Crystal  Space group  System  Method  Remark  Electron affinity χ [eV]
Ta2TiSiC4  P3m1  (11-20) surface, 4.9 Å film  DFT-HSE06  -  3.87
Bi3Te2Se2  C2/m  (110) surface, 8.3 Å film  DFT-HSE06  -  4.17
InGaS2  P63mc  sheet, 3 layers  HSE06@PBE  doubtful  4.84
(010)-oriented As4 B1 Ga2 In1 surface  Cm, monoclinic  film 3.9 angstroms in thickness  DFT-HSE06  -  3.66
(001)-oriented orthorhombic LaYO3 surface  Pnma, orthorhombic  film 8.8 angstroms in thickness  DFT-r2SCAN  -  1.61
(110)-oriented Pb2 S1 Se3 Sn2 surface  P4mm, tetragonal  film 14.9 angstroms in thickness  DFT-PBEsol  -  3.83
(100)-oriented O3 Re1 Sr1 surface  C2/m, monoclinic  film 12.3 angstroms in thickness  DFT-r2SCAN  -  2.38
CdO  I4/m  (110) surface, 12.8 Å film  PBEsol+D3(BJ)  -  5.12
(001)-oriented Al1 K1 S2 surface  C2/c, monoclinic  film 10.1 angstroms in thickness  DFT-r2SCAN  -  2.20
(110)-oriented fergusonite LaNbO4 surface  -  film 14.6 angstroms in thickness  DFT-PBEsol  -  1.40
(100)-oriented anti-K2NiF4-type K4OBr2 surface  -  film 12.8 angstroms in thickness  HSEsol+SOC  -  1.36
ordered InSe0.5S0.5  -  2D form  DFT-HSE06  -  4.21
(001)-oriented ordered PbS0.5Te0.5 surface  C2/m, monoclinic  film 21.5 angstroms in thickness  DFT (LDA)  -  3.89
(100)-oriented Pb4 Se5 Sn1 surface  C2/m, monoclinic  film 12.4 angstroms in thickness  N12  -  3.46
(110)-oriented Al1 Rb1 S2 surface  Ama2, orthorhombic  film 5.2 angstroms in thickness  DFT-PBEsol  -  2.53
(001)-oriented Hg1 K1 Se1 surface  C2/m, monoclinic  film 14.5 angstroms in thickness  WC  -  2.49
(010)-oriented O6 Pb1 Sn1 Sr2 surface  P21/c, monoclinic  film 11.8 angstroms in thickness  HISS  -  4.84
(10-11)-oriented Sc2 Te3 surface  R-3c, rhombohedral  film 8.9 angstroms in thickness  DFT-PBEsol  -  4.40
(010)-oriented Cd1 O3 Zn2 surface  Cc, monoclinic  film 15.1 angstroms in thickness  DFT-HSE06  -  4.41
(010)-oriented Ca1 Ga1 Li1 N2 surface  P21/c, monoclinic  film 6.9 angstroms in thickness  r²SCAN+D4  -  1.99
(010)-oriented Na1 O1 surface  Immm, orthorhombic  film 4.8 angstroms in thickness  DFT-HSE06  -  1.50
(001)-oriented F5 K1 Zr1 surface  Immm, orthorhombic  film 9.1 angstroms in thickness  DFT-HSE06  -  2.76
CsAuTe2Se  C2/c  (010) surface, 13.2 Å film  DFT-PBEsol  -  3.23
(010)-oriented Cd1 Hg2 Se3 surface  Cc, monoclinic  film 19.5 angstroms in thickness  mBEEF  -  5.20